DFT results

WMn8Ni (P4/m) by r²SCAN => net magnetic moment 0.30 μB/atom